Task: estimate the r2SCAN on HSE06 geometries result for a complex of a Li atom occupying a Ga lattice site and a Fe atom occupying a Ga lattice site in hexagonal GaN (charge 0, spin 5/2, about C1 symmetry, nucleus: Ga with 4 N at 1.94 to 1.95 Å, 3.21 Å from the atom with the most spin) (remark: the ground state is unsure; may be spin-contaminated; the isotropic part lacks core polarization; in a test radical the isotropic part was over 25% off the all-electron value).
Answer: ⁶⁹Ga isotropic hyperfine coupling 18.8 MHz and b(⁶⁹Ga) (axial hf term, A∥ = a + 2b) 2.03 MHz